First-principles data

Crystal & System & Method & Remark & Result \\
\hline
clean GaAs(001)-c(4×4)β & reaction PH2C(CH3)3(g) → PHC(CH3)3* + H* (dissociative adsorption) at the two atoms of one dimer (bare As and bare As), the dimer is the middle one of its block, 1.28 nm² cell & r2SCAN+rVV10 & this method missed its lab check on barriers; other bonds change too & reverse barrier 0.52 eV \\
regular C-C bond near the SiO₂/4H-SiC interface (polar faces, model 4) & 1.1 Å into the 4H-SiC from interface 1, the Si face, (0001), of 4H-SiC against SiO2, total charge +1, reaction: among the atoms of C-H-C, a step that breaks C-H and forms C-C and O-H & HISS & one path at one site in one model; a more direct path may be much lower; the products have a lower arrangement; not checked against measurements & reverse barrier 1.54 eV \\
GaN(0001), with three F for every four top Ga atoms & etch step *GaF2 + *N + HF(g) + HF(g) → *GaF2-F + *N-H + HF(g) (HF splitting its H-F bond over GaF2 and N, with a second HF as the proton's relay), 1.05 nm² cell & HSE06-D3(BJ)//r2SCAN+rVV10 & not checked against measurements; a barrierless path may exist; a higher saddle may lie on the way; other bonds change too; the polar slab has an unscreened field; the product isn't quite the equation's; the saddle covers only a later part of the step; the saddle covers only part of the step & reverse barrier (from the adsorbed products) 0.75 eV \\
LaF₃(0001) & ligand transfer F* + Sn(acac)2 → acac* + SnF(acac), which hands acac to a top La atom (originally bonded to 9 F), in-plane supercell area: 1.33 nm2 & r2SCAN+rVV10 & this method missed its lab check on barriers; a higher saddle may lie on the way; a lower path may exist; the saddle covers only a later part of the step; the saddle covers only part of the step & reverse barrier (from the adsorbed products) 0.33 eV \\
trivalent silicon defect (neighbors: 2 Ge + 1 O) near the interface of Si-lattice-matched strained Si₀.₇₅Ge₀.₂₅(001) with a HfO₂-on-SiO₂ dielectric & 0.4 Å into the Si0.75Ge0.25 from interface 4, the lower (001) face of Si0.75Ge0.25 against SiO2, total charge +1, reaction: Si-H → bare Si + H in a nearby bond & HISS & one path at one site in one model; the same calculation in HSE06 missed its lab check & reverse barrier 1.13 eV \\
N dangling bond (backed by three Ga) near the interface of Al₂O₃ on GaN(0001) & 1.1 Å into the GaN from interface 2, the N face, (000-1), of GaN against Al2O3, total charge 0, reaction: N-H → bare N + H on a nearby anion & DFT (r2SCAN) & one path at one site in one model; the end is hardly a minimum; not checked against measurements & reverse barrier 0.01 eV; reaction energy (final less initial state) 2.14 eV \\
clean anatase TiO₂(101) surface & etch step COF2(g) → COF (on 1 O and 1 Ti) + F (on 1 Ti) (COF2 breaking its C-F bond), lateral cell size: 1.16 nm² & RPBE//r2SCAN+rVV10 & not checked against measurements; the path starts from an adduct; the saddle covers only a later part of the step; the saddle covers only part of the step & reverse barrier 1.44 eV \\
V_O defect in the interface region of a-Al₂O₃ on a-InGaZn₄O₇ & 6.4 Å into the amorphous InGaZn4O7 from interface 1, total charge +2, reaction: H in the O vacancy + H on a nearby anion → the vacancy + H2 & hybrid DFT (HSE06) & one path at one site in one model; the end is hardly a minimum; the products have a lower arrangement; not checked against measurements & reverse barrier 0.01 eV; reaction energy (final less initial state) 1.21 eV \\
Ru(0001) with 4.0 Cl/nm² on the terrace & etch step *RuCl + *Cl → RuCl2(g) (the Ru is an adatom, and takes Cl from the terrace), in-plane supercell area: 1.01 nm2 & rev-vdW-DF2//r2SCAN+rVV10 & not checked against measurements; a higher saddle may lie on the way; the product is barely a minimum & reverse barrier (from the adsorbed products) 0.01 eV \\
α-cristobalite SiO2(101) with 4.9 single silanols per nm² & reaction O-AlMe2* → O-Al(CH2)* + CH4 (hydrogen transfer between ligands; following O-H* + AlMe3 → O-AlMe2* + CH4; the grafted Al is bonded to one O and one OH of the surface), 1.63 nm² cell & RPBE//r2SCAN+rVV10 & not checked against measurements; a lower path may exist; other bonds change too & reverse barrier (from the adsorbed products) 4.00 eV \\
threefold-coordinated Si atom bonded to two Si and one O, close to the SiO₂/Si(001) interface & 1.2 Å into the Si from interface 1, total charge 0, reaction: Si• + H2O → Si-OH + H & hybrid DFT (HSE06) & one path at one site in one model; the released atom ends up bonded, not free; an end point may not be fully relaxed; more than one step, with one saddle converged; not checked against measurements & reverse barrier 1.24 eV \\
hydroxylated monoclinic HfO2(-111), with 2.3 terminal OH and 2.3 bridging OH per nm² & reaction O-H* + SiMe2(NMe2)2 → O-SiMe2(NMe2)* + HNMe2 (first ligand exchange), 1.31 nm² cell & r2SCAN+rVV10 & this method missed its lab check on barriers; a higher saddle may lie on the way; a lower path may exist; other bonds change too; the barrier may be largely the molecule's release from another site & reverse barrier (from the adsorbed products) 1.29 eV \\